PBEsol on HSE06 geometries run on HfSiO4/Si(001), Si dangling bond (backed by two Si and one O) (charge -1; 0.3 Å into the Si from the interface; nearest its centre are Si at 0.0 Å, O at 1.8 Å and Si at 2.4 Å) in a stack (remark: atoms' shifts narrowly missed their lab check; one small model of the interface) finished: initial-state Si 2p core-level shift (CLS) in binding energy due to the defect for a single atom at 3.7 Å from its centre (lower in value of 2 inequivalent sites there) = -0.31 eV, defect-induced Si 2p BE shift without final-state effects (one atom 3.7 Å from the defect center, higher signed value of the 2 site types there) = -0.13 eV, initial-state shift in the 1s binding energy of one oxygen atom caused by the defect centered 3.8 Å away = -0.17 eV, initial-state shift in the 2p binding energy of one silicon atom caused by the defect centered 3.8 Å away = -0.26 eV, initial-state shift in the 1s binding energy of one oxygen atom caused by the defect centered 3.9 Å away = -0.17 eV, mean defect-induced chemical shift of the silicon 2p binding energy (initial state, 2 atoms at 3.9 Å from the defect centre) = -0.23 eV
PBEsol on HSE06 geometries run on SiO2 on Si0.75Ge0.25(001) strained to Si, interstitial H (charge 0; spin moment 1 μB; 0.6 Å into the amorphous SiO2 from the interface; nearest its centre are H at 0.0 Å, Si at 1.5 Å and O at 2.5 Å) in a stack (remark: atoms' shifts narrowly missed their lab check; one small model of the interface; the alloy is an ordered stand-in; includes a wider rearrangement of the stack) finished: initial-state shift in the 2p binding energy of one silicon atom caused by the defect centered 1.5 Å away = -0.18 eV, initial-state O 1s core-level shift (CLS) in binding energy due to the defect for a single atom at 2.5 Å from its centre (lower in value of 2 inequivalent sites there) = 0.02 eV, defect-induced O 1s BE shift without final-state effects (one atom 2.5 Å from the defect center, higher signed value of the 2 site types there) = 0.42 eV, initial-state shift in the 1s binding energy of one oxygen atom caused by the defect centered 2.7 Å away = 0.05 eV, initial-state O 1s core-level shift (CLS) in binding energy due to the defect for a single atom at 2.8 Å from its centre (lower in value of 2 inequivalent sites there) = 0.06 eV, defect-induced O 1s BE shift without final-state effects (one atom 2.8 Å from the defect center, higher signed value of the 2 site types there) = 0.12 eV
PBEsol on HSE06 geometries run on 4H-SiC(11-20) with an overlayer of SiO2, Si vacancy with added 2 H (charge -2; 2.2 Å into the 4H-SiC from the interface; nearest its centre are H at 0.8 Å, H at 0.8 Å and C at 1.8 Å) in a stack (remark: atoms' shifts narrowly missed their lab check; one small model of the interface) finished: initial-state Si 2p core-level shift (CLS) in binding energy due to the defect for a single atom at 3.2 Å from its centre (lower in value of 2 inequivalent sites there) = -1.43 eV, defect-induced Si 2p BE shift without final-state effects (one atom 3.2 Å from the defect center, higher signed value of the 2 site types there) = -1.34 eV, initial-state shift in the 1s binding energy of one oxygen atom caused by the defect centered 3.3 Å away = -1.23 eV, mean defect-induced chemical shift of the silicon 2p binding energy (initial state, 2 atoms at 3.3 Å from the defect centre) = -1.25 eV, initial-state shift in the 1s binding energy of one carbon atom caused by the defect centered 3.7 Å away = -0.83 eV
PBEsol on HSE06 geometries run on HfO2/SiO2 gate stack on Si0.5Ge0.5(001) biaxially strained to Si, Si dangling bond (backed by two Si and one Ge) (charge -1; 0.2 Å into the Si0.5Ge0.5 from the Si0.5Ge0.5/SiO2 interface at the channel's upper face; nearest its centre are Si at 0.0 Å, Si at 2.4 Å and Si at 2.4 Å) in a stack (remark: atoms' shifts narrowly missed their lab check; one small model of the interface; the alloy is an ordered stand-in) finished: initial-state shift in the 2p binding energy of one silicon atom caused by the defect centered 0.0 Å away = -0.94 eV, initial-state Si 2p core-level shift (CLS) in binding energy due to the defect for a single atom at 2.4 Å from its centre (lower in value of 2 inequivalent sites there) = -0.50 eV, defect-induced Si 2p BE shift without final-state effects (one atom 2.4 Å from the defect center, higher signed value of the 2 site types there) = -0.40 eV, initial-state shift in the 2p binding energy of one germanium atom caused by the defect centered 2.5 Å away = -0.44 eV, initial-state shift in the 1s binding energy of one oxygen atom caused by the defect centered 3.4 Å away = -0.43 eV, initial-state shift in the 2p binding energy of one silicon atom caused by the defect centered 3.8 Å away = -0.29 eV
PBEsol on HSE06 geometries run on SiO2 on Si(111), O vacancy (charge 0; 1.0 Å into the amorphous SiO2 from the interface; nearest its centre are Si at 1.2 Å, Si at 1.4 Å and O at 2.2 Å) in a stack (remark: atoms' shifts narrowly missed their lab check; one small model of the interface) finished: initial-state shift in the 2p binding energy of one silicon atom caused by the defect centered 1.2 Å away = 0.15 eV, initial-state shift in the 2p binding energy of one silicon atom caused by the defect centered 1.4 Å away = -0.34 eV, initial-state shift in the 1s binding energy of one oxygen atom caused by the defect centered 2.2 Å away = 0.13 eV, initial-state shift in the 1s binding energy of one oxygen atom caused by the defect centered 2.4 Å away = 0.10 eV, initial-state shift in the 1s binding energy of one oxygen atom caused by the defect centered 2.5 Å away = 0.12 eV, mean defect-induced chemical shift of the silicon 2p binding energy (initial state, 2 atoms at 3.1 Å from the defect centre) = 0.19 eV